Calculated properties

Eu5Pd2 (C2/c), (001) surface, 7.6 Å film by DFT-r2SCAN → total magnetic moment per atom 5.2 μB/atom
intermetallic Ru₃RhPt₂ (P3m1) by DFT-r2SCAN → density of electronic states g(E) within roughly 0.4 eV on either side of the Fermi level 1.020 states/eV per atom
lithium calcium hafnium fluoride Li₂CaHfF₈ (I4̄), Se_F (next to 1 Hf and 1 Li), 1 in 32 by r2SCAN+rVV10 (remark: doubtful: it includes the strain energy of another functional's geometry) → substitution energy 7.1 eV
intermetallic Ta₃VW₂(110) surface (P4/mmm), 4.5 Å film by DFT-PBEsol → surface energy 2.9 J m-2
HgZnO2 (I-42d), (110) surface, 5.3 Å film by PET-OMAD-S (machine-learned potential) → surface energy 0.5 J m-2
ordered In₀.₄Ga₀.₆Sb (F222), As_Sb (next to 4 Ga and 2 Sb), 1 in 15 by DFT-r2SCAN → density of electronic states g(E) within roughly 0.4 eV on either side of the Fermi level 0.383 states/eV per atom
Ba2Sn2Sb3 (P-1), neutral Sb vacancy (site 2 of 3), 28-atom cell, from the pure elements by DFT-PBEsol → defect formation enthalpy ΔHf 0.5 eV
C₁₆N₈H₄₈Br₃Cl (P1) by DFT-PBEsol (remark: doubtful) → hole effective mass (harmonic mean over directions) 3.051 m_e
MgTaRu2 (Fm-3m) by DFT-HSE06 → density of electronic states g(E) within roughly 0.4 eV on either side of the Fermi level 0.535 states/eV per atom
trirutile nickel tantalate, Au_Ta, 1 in 8 by GAM → total magnetization of the cell 8 μ_B, maximum spin magnetic moment on a single atom 1.550 μ_B
silver hafnium chloride Ag₂HfCl₆, Pb_Ag in a sheet, 1 in 8 by DFT-r2SCAN → substitution energy 0.6 eV
intermetallic Ru₂CoCu(112̄0) surface (P6̄m2), 5.2 Å film by DFT (LDA) → density of electronic states g(E) within roughly 0.2 eV on either side of the Fermi level 1.592 states/eV per atom, degree of spin polarisation around EF -3.98 %, maximum spin magnetic moment on a single atom 1.539 μ_B
intermetallic RhCoAl₂ (Fm3̄m), V_Rh×, 32-atom cell, from the pure elements by DFT-r2SCAN → defect formation enthalpy ΔHf 2.4 eV
cadmium mercury zinc sulfide CdHgZn₂S₄ (Pm), V_S× (next to 1 Cd, 2 Hg and 1 Zn), 32-atom cell, from the pure elements by DFT-r2SCAN → defect formation enthalpy ΔHf 1.2 eV
Mg₃BN₃ (magnesium boron nitride) (P4/mmm), (110) slab, 8.7 Å film by DFT-PBEsol → surface energy 0.8 J m-2
BaTiO₃ (barium titanate) (C222₁), Cs_Ba (site 1 of 2), 1 in 6 by DFT-r2SCAN → lattice parameter along the a axis 5.800 angstrom, unit-cell edge length b 9.989 angstrom, lattice parameter c 14.05 angstrom, average of the 12 shortest interatomic distances from the doping site 2.936 angstrom, atomic volume change ΔΩ/Ω0 1.842 %
ordered La₃In₀.₇₅Al₀.₂₅ (P4/mmm) by DFT-r2SCAN → lattice parameter along the a axis 5.047 angstrom, lattice parameter c 20.25 angstrom
TiMo₃Se₃Te₅ (P1) by TASK → density of electronic states g(E) within roughly 0.4 eV on either side of the Fermi level 0.382 states/eV per atom
Ca₂AgO₆I (R3), Iᵢ×, 30-atom cell, from the pure elements by PET-OMat-S (machine-learned potential) → defect formation enthalpy ΔHf 2.3 eV
zirconium vanadium selenide ZrVSe₄ (P2₁), (100) slab, 11.1 Å film by HSEsol (remark: doubtful: the cells may differ in a second way, such as a distortion that only some of them made, so their differences needn't come from the stated change) → density of electronic states g(E) within roughly 0.2 eV on either side of the Fermi level 0.207 states/eV per atom, degree of spin polarisation around EF 30.34 %, maximum spin magnetic moment on a single atom 1.549 μ_B
intermetallic Co₆Pd₂Ni (C2/m) by DFT-r2SCAN (remark: doubtful: it includes the strain energy of another functional's geometry) → ΔHf 0.0 eV per atom
tungsten titanium molybdenum sulfide WTiMo₂S₈ (Imm2), S_Mo×, 24-atom cell, from the pure elements by PET-OMat-S (machine-learned potential) (remark: doubtful: it includes the strain energy of another functional's geometry) → defect formation enthalpy ΔHf 5.9 eV
Zn₅SSe₂Te₂ (Cm), V_Zn× (next to 1 S and 3 Se), 30-atom cell, from the pure elements by DFT-HSE06 (remark: doubtful: it includes the strain energy of another functional's geometry) → defect formation enthalpy ΔHf 3.9 eV
Sn4Ge3 (P1), neutral Li interstitial, 28-atom cell by BEEF-vdW → density of electronic states g(E) within roughly 0.4 eV on either side of the Fermi level 0.145 states/eV per atom